Simulation summary

- Rh6IrCu (space group C2/m, No. 12): r2SCAN meta-GGA volume 13.6 Å³ per atom
- Ca2PtGe3 (space group P6/mmm, No. 191): r2SCAN meta-GGA resistivity times mean free path along worst axis 41.4 ×10⁻¹⁶ Ω m²
- Au2InGaSe4 (space group I-4, No. 82): HSE06 hybrid DFT calculated band gap 0.00 eV
- Y2Ir3CuAl4 (space group P-4m2, No. 115): r2SCAN meta-GGA interband ε2 (0.5 eV) 79, interband ε2 (0.75 eV) 48, interband ε2 (1 eV) 32, interband ε2 (1.25 eV) 24, interband ε2 (1.5 eV) 24, interband ε2 (2 eV) 15
- Sr2RuIrSi2 (space group P-4m2): r2SCAN meta-GGA resistivity times mean free path along worst axis 28.7 ×10⁻¹⁶ Ω m², spin polarisation of current 50 %
- trinickel silicide (space group P6_3/mmc, No. 194): r2SCAN meta-GGA plasma frequency 4.35 eV, rms Fermi velocity 3.99 ×10⁵ m/s, resistivity times mean free path 11.2 ×10⁻¹⁶ Ω m², lowest plasma frequency 3.45 eV, highest plasma frequency 5.73 eV, resistivity times mean free path along best axis 6.29 ×10⁻¹⁶ Ω m²
- LiNbIrIn (space group F-43m, No. 216): r2SCAN meta-GGA shear modulus 75.8 GPa, Young's modulus 198 GPa, Poisson ratio 0.30, density 10.7 g/cm³, hydrostatic bulk modulus 167 GPa, universal anisotropy index 0.61
- Cs2TbDyS4 (space group P-3m1, No. 164): r2SCAN+rVV10 shifted to the HSE06 gap (remark: 4f levels left out) onset of direct absorption at 1 per μm 3.71 eV, calculated onset above band gap 0.65 eV, onset of direct absorption at 10 per μm 3.86 eV, direct absorption at 589 nm 0.00 per μm, efficiency of an ideal solar cell 0.5 μm thick by direct absorption 0.4 %